DFT results

1. Al7BN8 [Cm], vanadium (V, which isn't a vacancy) on B's site, an ordered alloy: r²SCAN shortest V–N separation, defect charge +2 1.83 Å, V displacement from the ideal lattice site, charge state +2 0.10 Å, shortest V–N separation, defect charge 0 1.99 Å, V displacement from the ideal lattice site, charge state 0 0.17 Å, shortest V–N separation, defect charge -1 2.09 Å, V displacement from the ideal lattice site, charge state -1 0.24 Å